intermetallic TaPd in P4/nmm, lead substitutional on tantalum, 1-in-16 replacement / DFT-r2SCAN / energy of substitution 1.21 eV
NbRh in P4/mmm, (101) surface, 11.4 Å film / HSE12s+SOC (remark: doubtful: it includes the strain energy of another functional's geometry) / surface formation energy 2.30 J/m^2
Sc3MnN in R-3c / DFT-PBEsol / E_form -0.71 eV atom⁻¹
monoclinic strontium orthosilicate, iridium substitutional on silicon, 1-in-4 replacement / TASK / cell spin magnetic moment 2.997 μ_B / maximum atom-resolved spin moment 1.779 μ_B
intermetallic HfPd₉Bi₂ in P4/mmm, neutral native hafnium interstitial, calculated in a cell of 24 atoms / DFT-r2SCAN / DOS within ~0.4 eV of EF 0.470 states/eV per atom
VPt12Zn3 in P4/mmm / PET-OMat-S (machine-learned potential) / E_form -0.39 eV atom⁻¹
davemaoite (calcium metasilicate) in Pm-3m, lead substitutional on calcium, doped with 12.5% lead / HISS+SOC / calculated widest band gap in the vicinity of the Fermi level 6.596 eV / calculated E_LUMO − E_HOMO 6.596 eV
scandium cobalt ruthenium carbide Sc₄CoRu₃C₈ in I-42m / DFT-HSE06 / cell volume per atom 11.1 Å^3/atom